acetone adsorbed on W(110), with half a layer of O in threefold hollows (2×1), coverage 0.88 per nm², intact
functional: vdW-DF2
shortest bond length between an O atom of the adsorbate and an W atom of the surface: 2.28 Å